{"compound": "tetragonal ordered AlSb0.5As0.5", "space_group": "P-4m2, tetragonal", "system": "Cu_Al center, an ordered alloy", "method": "r2SCAN+rVV10", "net atomic charge of Cu from Bader analysis, defect charge state -2 [e]": 0.12}
{"compound": "ZnSe", "space_group": "F-43m", "system": "Cu on Zn's site at the Se core of the 30° Shockley partial, Burgers vector 1/6⟨112⟩, line along ⟨110⟩, glide plane (111), lowest core structure found, one defect per 16.0 Å of line", "method": "r2SCAN", "remark": "this method missed its lab check in Si; only the best place tried, as it's hardly bound or is repelled; the core shifts or is rebuilt, so it depends on the defects' spacing; includes the potential of a charged line, which depends on the cell", "binding energy to the dislocation (positive = attractive) for a mid-gap Fermi level, charge state +1 at the core and -1 in the bulk [eV]": -0.13}
{"compound": "Au-decorated Mo(110)–bcc Ta(110) coincidence interface", "system": "one solute atom per 0.63 nm², matched at 9:8 surface cells, rotated by 19.5°, Ta strained by 1.1% and 1.1%", "method": "PBEsol", "remark": "the same calculation in r2SCAN missed its lab check; an idealized interface, with no sites tried inside the Ta; an atom of the conductor has entered the other material", "Rice-Wang ΔW_sep per solute, solute retained on the cleaved Ta surface (< 0 embrittling) [eV]": -2.34}
{"compound": "Zr3Al", "space_group": "Pm-3m", "system": "interstitial N next to a vacancy of Al", "method": "RPBE", "remark": "not checked against measurements; probably only metastable against splitting into two defects", "relative formation energy of N (most stable site = 0) under extreme Zr-rich conditions, at which a native defect forms at no energy cost [eV]": 1.89, "relative formation energy of N (most stable site = 0) under extreme Al-rich conditions, at which a native defect forms at no energy cost [eV]": 3.07, "E_f − E_f,min for N sites at mid-range chemical potentials [eV]": 2.48}
{"compound": "interstitial O near the interface of HfSiO4 on Si(001)", "system": "0.8 Å into the Si from interface 2, the lower (001) face of Si against HfSiO4, bonded to 2 Si at charge 0, bonded to 1 Hf + 1 Si at charge -2, Fermi level at the VBM of Si, against O2 molecules", "method": "HSE06", "remark": "one site in one model; includes a wider rearrangement of the stack; the defect moves or rebonds away from this site; its depth differs with its charge; not checked against measurements", "defect formation energy in charge state -2 [eV]": -1.01}
{"compound": "α-alumina", "space_group": "R-3c, rhombohedral", "system": "C_Al-V_Al complex, charge +1, spin 3/2, about C1 symmetry, nucleus: O with 4 Al at 1.86 to 2.04 Å, 9.98 Å from the atom with the most spin", "method": "HSE06", "remark": "a state with opposed spins is lower; the ground state is unsure", "¹⁷O HFC principal value Aii (lowest in magnitude) [MHz]": -1.46, "intermediate-magnitude principal value of the ¹⁷O hyperfine tensor [MHz]": -1.48, "¹⁷O HFC principal value Aii (greatest in magnitude) [MHz]": -25.4, "core correction A1c to the ¹⁷O Fermi-contact hyperfine coupling [MHz]": 6.52}
{"compound": "wurtzite aluminum nitride", "system": "B_Al-Li_Al complex, charge 0, spin 1, about C1 symmetry, nucleus: Al with 4 N at 1.87 to 1.91 Å, 4.73 Å from the atom with the most spin", "method": "HSE06", "²⁷Al CQ [MHz]": 5.14, "ηQ": 0.46, "∫(ρ↑ − ρ↓) dV over the atom's Voronoi cell [electrons]": -0.003, "s-projected spin magnetization within the atom's PAW sphere [electrons]": -0.003, "p-projected spin magnetization within the atom's PAW sphere [electrons]": -0.005, "d contribution to the site's PAW-sphere spin magnetisation [electrons]": 0.003}
{"compound": "O adatom on Mo(321) precovered with 1.2 C6H6 per nm²", "system": "1.67 nm² cell", "method": "rev-vdW-DF2", "q_Bader(ads) [e]": -1.03, "ΔWF on adsorption [eV]": 0.12, "ω_max of the adsorbate (harmonic) [cm^-1]": 592}
{"compound": "bimolecular gas-phase addition step HI + RuOF4 → Ru(OH)F4I", "method": "PBE0-D3(BJ)//ωB97X-D3(BJ)", "remark": "not checked against measurements; spin-contaminated", "enthalpy of activation at 298 K (singlet pathway, from separated reactants) [kJ/mol]": 104.2}
{"compound": "Si-rich a-SiN:H (13% H) containing one added Sn atom", "system": "charge +4, Fermi level at mid-gap, mean over cells' lowest sites", "method": "PBEsol on r2SCAN geometries", "remark": "not checked against measurements; the glass is a bond-switching model; charge or spin leaves the guest in some cells", "solution energy relative to bulk Sn [eV]": 6.44, "solution energy relative to a free Sn atom [eV]": 2.88}
{"compound": "isolated neutral Lu–Hg diatomic system", "system": "lowest electronic state found, relative to the separate atoms", "method": "scalar-relativistic ωB97M-V", "remark": "not checked against measurements", "energy relative to the separated atoms at R = 2.8 Å [eV]": -0.173}
{"compound": "cubic IrAl", "space_group": "Pm-3m, cubic", "system": "bound He–vacancy pair, with the vacancy on the Ir site,, He next to 8 Al and 6 Ir", "method": "r2SCAN", "remark": "the real crystal is probably full of vacancies, unlike this ideal one; rough, from a coarse k-mesh", "trace of the relaxation volume tensor [Å³]": -3.3}
{"compound": "Ni2Al3 growth by thermal ALD on the aluminum-terminated (10-11) surface of Ni2Al3 with Ni(C3H5)(C5H5) as the first precursor and Al(CH3)3 as the second", "system": "doses: 10 Pa for 2 s then 100 Pa for 10 s, with 5 s purges", "method": "a mean-field microkinetic model on r2SCAN+rVV10//rev-vdW-DF2 (worse than guessing on published processes)", "remark": "this model missed its lab check; growth from the precursor alone may be false; the model has no sink for the precursor's carbon, so any that stays limits growth; no growth of Ni2Al3, with solid C favoured; that may be false, as this functional puts deposition too far uphill; the co-reactant alone keeps depositing its own metal", "net growth per cycle of aluminum at a deposition temperature of 300 °C [atoms/nm²]": 0.78, "net growth per cycle of nickel at a deposition temperature of 300 °C [atoms/nm²]": 0.00}
{"compound": "CH3CHCHC(CH3)O* → CH3CCHC(CH3)O* + H*, Al/Cu-terminated θ-CuAl2(101)", "method": "optB88-vdW//rev-vdW-DF2", "remark": "not checked against measurements; the surface itself rearranges", "ΔE_rxn (species adsorbed separately) [eV]": 0.31}
{"compound": "isolated Co adatom on Al(111) with 25% In in the top layer", "method": "transition-state theory on r2SCAN+rVV10", "remark": "not checked against measurements; the adatom is metastable, as it's lower once it enters or rearranges the surface; functionals disagree on its spin; the added element's arrangement is assumed", "single-path hopping rate in the most favorable direction at 25 °C [s⁻¹]": 6.2, "single-path hopping rate in the most favorable direction at 100 °C [s⁻¹]": 1400, "single-path hopping rate in the most favorable direction at 250 °C [s⁻¹]": 710000, "single-path hopping rate in the most favorable direction at 400 °C [s⁻¹]": 2.2e+07}
{"compound": "(100)-oriented germanium (2×1 surface, 1 OH + 1 H on each dimer, all OH on one side of the dimer row)", "system": "etch step (*Ge)2(*GeH)Ge(OH) + HBr(g) → (*Ge)2GeBr(OH) + *GeH2 (HBr breaking the Ge-Ge dimer bond), at the Ge that starts bonded to O at 1.80, Ge at 2.44, Ge at 2.45 and Ge at 2.51 Å, whose 2.51 Å bond breaks, 1.28 nm² cell", "method": "r2SCAN+rVV10", "remark": "not checked against measurements; a proton is already shared or passed in the adsorbed state", "reactant adsorption energy (negative if bound) [eV]": -0.97}
{"compound": "α-cristobalite SiO2(101) surface with 4.9 single silanol groups per nm²", "system": "band of the Si-O stretch of O bonded to Mo and Si (mixed with the Mo-O stretch of O bonded to Mo and Si; one mode per cell) at the reacting site after the step O-MoOCl3* + H2S → O-MoOCl2(SH)* + HCl (earlier: MoOCl4 binds at O-H and loses Cl as HCl), 1.6 nm² cell", "method": "PBEsol", "remark": "not checked against measurements; the product may have lower forms", "IR intensity per cell with the field normal to the surface [km/mol]": 420}
{"compound": "the aqueous cleavage of the Si-O bond of SiF3-OSiH3 (a cluster model of SiO2) by acid hydrolysis with H3O⁺", "system": "no further explicit waters, etchant at 1 mol/L, associative path", "method": "PBE0-D3(BJ)/SMD//B3LYP-D4", "remark": "this method missed its lab check; the change with temperature is unreliable; with so few waters the barrier may be far off", "log10 of the reaction rate per bond in 1/s from the Eyring equation at 80 °C with 1 M etchant": -4.6, "log10 of the reaction rate per bond in 1/s from the Eyring equation at 160 °C with 1 M etchant": -2.5}
{"compound": "Co_i in amorphous Si4O5N2", "system": "charge +1, mean over cells' lowest sites", "method": "r2SCAN", "remark": "a learned potential made the glass", "net atomic charge of Co from Bader analysis [e]": 0.71, "total magnetic moment [μ_B]": 2}
{"compound": "bimolecular gas-phase exchange WH(O)F3 + AlH3 → WH2(O)F2 + AlH2F", "method": "r2SCAN-D4//ωB97X-D3(BJ)", "remark": "not checked against measurements", "enthalpy change of the reaction at 298 K [kJ/mol]": -58.7}
{"compound": "aqueous [Sr(C6H5O7)(OH)(H2O)4]²⁻", "system": "square antiprismatic, singlet, ligand bound by 1 alcohol OH and 2 carboxyl O, protonated at coordinated alcohol O; ligand, in any protonation state: citrate", "method": "B3LYP-D4/C-PCM with 12 explicit outer waters", "mean length of the Sr–O bonds to the ligand's carboxyl donors [Å]": 2.592, "⟨r(Sr–OH_alcohol)⟩ [Å]": 2.615, "d_avg(Sr–OH) [Å]": 2.524, "⟨r(Sr–OH2)⟩ [Å]": 2.700, "number of H-bonds donated to outer-shell waters": 6, "total number of HBs accepted from the outer solvating waters": 9}
{"compound": "bare WC(0001), ending in W", "system": "ordered monolayer of the thiol C10H5F17S (R-SH → RS* + ½ H2, R = 1H,1H,2H,2H-perfluorodecyl), 3.42 molecules per nm², 1 per cell", "method": "optB88-vdW on rev-vdW-DF2 geometries", "remark": "not checked against measurements", "average reaction energy per adsorbate (uncoated surface and gas as reference, negative = favourable) [eV]": -3.56}
{"compound": "indium zinc oxide (amorphous, 1 In per 1 Zn)", "system": "Zn atom (bonded to 4 O at 1.90 to 2.00 Å), defect-free, quenched sample 6", "method": "r2SCAN", "remark": "such values missed their lab check; a learned potential made the glass", "⁶⁷Zn C_Q [MHz]": 17.5, "asymmetry parameter η of the electric field gradient tensor": 0.17}
{"compound": "decomposition of SiH3CH3* to SiH2CH3* + H* over silicon-terminated tetragonal MoSi2(112) with preadsorbed bromine (6.5 atoms/nm²)", "system": "1.24 nm² cell", "method": "optB88-vdW//rev-vdW-DF2", "remark": "the same calculation in rev-vdW-DF2 missed its lab check on clean surfaces' barriers; the surface itself rearranges; the layer rearranges into a higher form than its reference, and a lower one may exist; the layer has a lower arrangement that the search missed", "ETS − E(separately adsorbed products) [eV]": 1.24}
{"compound": "free-standing fluorite-type CeO2 (Fm-3m) nanosheet with (110) faces and 8 cation layers", "system": "with 2 NH3 taken up on each face per 42 Å² cell", "method": "r2SCAN+rVV10", "remark": "not checked against measurements", "⟨q_Bader⟩ of cations in cation layer 1 (surface layer = 1, average of both faces) [e]": 2.33, "⟨q_Bader⟩ of cations in cation layer 2 (surface layer = 1, average of both faces) [e]": 2.38, "⟨q_Bader⟩ of cations in cation layer 3 (surface layer = 1, average of both faces) [e]": 2.38, "⟨q_Bader⟩ of cations in cation layer 4 (surface layer = 1, average of both faces) [e]": 2.38}
{"compound": "interstitial O defect in the near-interface region of an amorphous HfO2/monolayer WSe2 stack", "system": "0.1 Å into the monolayer WSe2 from interface 1, bonded to 1 Hf + 1 Se at charge 0, bonded to 3 Hf at charge -2", "method": "HSE06+D3(BJ)", "remark": "one site in one model; one charge is only metastable; includes a wider rearrangement of the stack; the defect moves or rebonds away from this site; not converged with the cell's size; its depth differs with its charge; this method missed its lab check", "-1/-2 trap level above the valence band edge of amorphous HfO2 [eV]": 1.11, "EC − Et (-1/-2, a-HfO2) [eV]": 4.44}
{"compound": "isolated Mo adatom on Cu(111) with 25% Cr in the top layer", "method": "transition-state theory on PBEsol", "remark": "not checked against measurements; the search for paths was incomplete; a saddle lies slightly off the traced path; a lower route may have been missed; functionals disagree on its spin; the added element's arrangement is assumed", "single-path hopping rate in the most favorable direction at 25 °C [s⁻¹]": 4.2e-11, "single-path hopping rate in the most favorable direction at 100 °C [s⁻¹]": 1.5e-06, "single-path hopping rate in the most favorable direction at 250 °C [s⁻¹]": 0.25, "single-path hopping rate in the most favorable direction at 400 °C [s⁻¹]": 190}
{"compound": "amorphous In-Ga oxide (In:Ga = 1:2)", "system": "Ga atom (neighbours O at 1.86, 1.88, 1.89 and 1.89 Å; H at 2.06 Å; nearest metal Ga at 3.13 Å; 2.06 Å from the defect) at an O vacancy with one H 3.7 Å away (charge 0; as H on metal; the missing O was bonded to 3 Ga; the metals nearest to the vacant site are Ga at 1.8 Å, Ga at 1.9 Å, In at 2.7 Å, Ga at 2.9 Å and Ga at 3.8 Å)", "method": "HSE06 on r2SCAN geometries", "remark": "a learned potential made the glass; this form is never the stable one in HSE06", "s-projected atomic spin population (PAW sphere) [electrons]": 0.008, "p-projected spin density integrated over the atomic PAW sphere [electrons]": 0.008, "net spin of d character in the atom's projector augmented-wave sphere [electrons]": 0.001}
{"compound": "oxygen vacancy (V_O) close to the interface between amorphous Al2O3 and amorphous SiO2", "system": "0.9 Å into the amorphous SiO2 from interface 1, total charge 0, reaction: Si-Si + HF → Si-F + H-Si", "method": "r2SCAN+rVV10", "remark": "one path at one site in one model; not checked against measurements", "Ea (forward) [eV]": 1.81, "reverse reaction barrier [eV]": 1.85, "ΔE = E_final − E_initial [eV]": -0.05}
{"compound": "monoclinic IGZO", "space_group": "P2/m, monoclinic", "system": "Sn_In-W_In complex, with its cations ordered, on the In site with 6 O neighbours at a mean 2.19 Å and the In site with 6 O neighbours at a mean 2.19 Å, net spin 1 μB at charge +3 and 2 μB at charge +2, in a metastable form at charge +2", "method": "HISS", "remark": "the pair isn't bound at some charges; such values missed their lab check", "Eem for electron capture at q = +3 (vertical, if radiative) [eV]": 0.06, "vertical electron photoionization energy of the defect in charge state +2 [eV]": 2.36, "vertical emission energy for radiative capture of a hole by the defect in charge state +2 [eV]": 1.69, "vertical excitation energy from the VBM to the defect level, initial charge state +3 [eV]": 3.99}
{"compound": "tetragonal hafnium silicate", "space_group": "I4_1/amd, tetragonal", "system": "B_Si-P_Si complex, charge -1, spin 1/2, about C1 symmetry, nucleus: O with 1 P at 1.60 Å and 2 Hf at 2.21 to 2.28 Å, 1.6 Å from the atom with the most spin", "method": "HSE06", "remark": "this charge is never the stable one", "p-projected spin magnetization within the atom's PAW sphere [electrons]": 0.014}
{"compound": "an O vacancy with added F near the interface of Al2O3 on GaN(0001)", "system": "2.7 Å into the amorphous Al2O3 from interface 1, the Ga face, (0001), of GaN against Al2O3", "method": "HSE06", "remark": "one site in one model; shallow levels aren't counted", "stable charge state across the GaN band gap [e]": 1}